DFT results

Formula & Case & Theory & Shortest distance from the molecule's I to the surface's Ti [angstrom] & Bader charge of the adsorbate [e] \\
\hline
clean TiN(100) & iodoethane adsorbed, 1.16 nm² supercell & r2SCAN+rVV10 & 3.06 & -0.03 \\